Calculated properties

Q: What does PBEsol on r2SCAN geometries give for Ru-for-W substitution in amorphous W₃₉Si₂₃N₃₈ (average over sites) (remark: not checked against measurements; a learned potential made the glass; sites were chosen for an easy hop of the host's atom)?
A: The barrier to jump into a neighbouring W vacancy is 1.18 eV.

Q: What does r²SCAN give for Mg on W's site in amorphous W2C (mean over sites) (remark: not checked against measurements; a learned potential made the glass; only 1 site gave a value; sites were chosen for an easy hop of the host's atom)?
A: The barrier to jump into a neighbouring W vacancy is 0.46 eV and the relative activation energy for vacancy hopping vs W (barrier difference less binding) is 0.02 eV.

Q: What does PBEsol on r2SCAN geometries give for Rh-for-W substitution in amorphous W₅₀Si₂₀N₃₀ (average over sites) (remark: not checked against measurements; a learned potential made the glass; other atoms move most in some hops; some hops don't start from their lowest state; sites were chosen for an easy hop of the host's atom)?
A: The barrier to jump into a neighbouring W vacancy is 0.60 eV.

Q: What does r²SCAN give for Si-for-W substitution in amorphous W₃₆Si₁₄N₅₀ (average over sites) (remark: not checked against measurements; a learned potential made the glass; some hops end in hardly any well; the glass settled further at some sites; sites were chosen for an easy hop of the host's atom)?
A: The barrier to jump into a neighbouring W vacancy is 1.02 eV.

Q: What does r²SCAN give for Cu-for-W substitution in amorphous W₅₀Si₂₀N₃₀ (average over sites) (remark: not checked against measurements; a learned potential made the glass; the glass settled further at some sites; sites were chosen for an easy hop of the host's atom)?
A: The barrier to jump into a neighbouring W vacancy is 0.39 eV.

Task: estimate the PBEsol on r2SCAN geometries result for Al-for-W substitution in amorphous WN (average over sites) (remark: not checked against measurements; a learned potential made the glass; only 2 sites gave a value; sites were chosen for an easy hop of the host's atom).
Answer: barrier to jump into a neighbouring W vacancy 0.17 eV